Calculated properties

Formula & Space group & Case & Theory & Result \\
\hline
IrPdCuGa & F-43m & +1% biaxial strain in the (001) plane & rev-vdW-DF2 & DOS within ~0.2 eV of E_F 0.342 states/eV per atom; mean magnitude of the group velocity on the Fermi surface 5.749 10⁵ m/s; strain energy 1.469 meV per atom; direction-averaged in-plane stress σ_ip (positive for tension) 1.693 GPa \\
NbSiAs & P4/nmm & (110) biaxial strain, ε = -2% & HSE03 & DOS within ~0.2 eV of E_F 0.185 states/eV per atom; strain energy 17.88 meV per atom; direction-averaged in-plane stress σ_ip (positive for tension) -9.420 GPa \\
NiS₂ & P-3m1 & - & HSE06 & DOS within ~0.2 eV of E_F 0.301 states/eV per atom; mean magnitude of the group velocity on the Fermi surface 3.654 10⁵ m/s \\
Ru₂Pt₃Ag & P4/mmm & - & HSE06 & DOS within ~0.2 eV of E_F 0.724 states/eV per atom; Hill-averaged shear modulus G_H 106.9 GPa; Hill-averaged Young's modulus 278.6 GPa; C11 451.7 GPa; C12 127.5 GPa; C13 167.8 GPa \\
δ′-NbN & - & -1.6% uniaxial strain parallel to [0001] & r2SCAN+rVV10 & DOS within ~0.2 eV of E_F 0.185 states/eV per atom; mean magnitude of the group velocity on the Fermi surface 4.864 10⁵ m/s; strain energy 5.440 meV per atom; uniaxial stress σ (positive in tension) -9.895 GPa \\
TaAu & P4/mmm & - & HSE06 & DOS within ~0.2 eV of E_F 0.519 states/eV per atom; mean magnitude of the group velocity on the Fermi surface 7.839 10⁵ m/s \\
BaAuSn & P6₃/mmc & - & TASK & DOS within ~0.2 eV of E_F 0.913 states/eV per atom \\
Ba₂TiTaO₆ & Fm-3m & - & PBEsol & DOS within ~0.2 eV of E_F 0.215 states/eV per atom; Hill-averaged shear modulus G_H 106.8 GPa; Hill-averaged Young's modulus 267.8 GPa; C11 333.2 GPa; C12 105.3 GPa; C44 102.3 GPa \\
CoAuIn₃ & P3m1 & - & HSE06 & DOS within ~0.2 eV of E_F 0.265 states/eV per atom \\
VCrNi₈ & P4/m & (001) biaxial strain, ε = +2.4% & PBEsol & DOS within ~0.2 eV of E_F 1.306 states/eV per atom; strain energy 9.573 meV per atom; direction-averaged in-plane stress σ_ip (positive for tension) 5.726 GPa \\
BaYZn & P4/mmm & - & PBEsol & DOS within ~0.2 eV of E_F 1.156 states/eV per atom; Hill-averaged shear modulus G_H 19.20 GPa; Hill-averaged Young's modulus 47.39 GPa; C11 55.37 GPa; C12 14.57 GPa; C13 20.27 GPa \\
W4TiC5 & Amm2 & - & HSEsol & DOS within ~0.2 eV of E_F 0.404 states/eV per atom \\
V₄FeW₃ & Im-3m & - & r2SCAN & DOS within ~0.2 eV of E_F 0.468 states/eV per atom \\
Hf2NbC2N & I4mm & on the lattice of Hf2ZrC2N & PBEsol & DOS within ~0.2 eV of E_F 0.306 states/eV per atom; orientationally averaged unscreened plasma frequency 5.652 eV; unscreened plasma energy in the basal plane 6.285 eV; c-axis Drude plasma frequency 4.101 eV; product of resistivity and electron mean free path, averaged over directions 11.06 10⁻¹⁶ Ω m²; ρλ figure of merit for basal-plane transport 9.337 10⁻¹⁶ Ω m² \\
FeCo₄Ga₃ & P4/mmm & - & r2SCAN & DOS within ~0.2 eV of E_F 0.287 states/eV per atom; spin polarization near the Fermi level 29.26 %; largest local magnetic moment (spin contribution) 3.082 μB \\
Sc₂SbTe & P4/mmm & - & HSE06 & DOS within ~0.2 eV of E_F 0.326 states/eV per atom; mean magnitude of the group velocity on the Fermi surface 7.861 10⁵ m/s \\